Computed values

We ran r2SCAN with semicore states on an O atom (bonded to 1 Ga and 3 Zn at 1.85 to 2.12 Å) in a-InGaZnO4 model prepared by cooling at 3 K/ps (defect-free quenched configuration #5) (remark: such values missed their lab check; a learned potential made the glass) and found that its quadrupole coupling C_Q of ¹⁷O is -3.47 MHz.